HfSnPtS₆ in P312, two-dimensional (2D) nanosheet, 1-layer | rVV10 | cleaving energy: 0.34 J m⁻²
TiCoPtAl in R3m, Sc substitutional on Ti, sublattice concentration 1/8 | r2SCAN+rVV10 (remark: doubtful) | net spin magnetisation per cell: 0.132 μ_B | max. atomic spin moment m_s: 1.658 μ_B
A15 Ta₃Au, vanadium substitutional on Au, 25% V doping | WC | density of states within about 0.4 eV of the Fermi energy: 0.814 states/eV per atom
BiSb₅Te₈ in Immm | MACE-MPA-0 (machine-learned potential) | aggregate shear-wave velocity V_S: 1.631 km/s | Θ_D (elastic): 166.0 K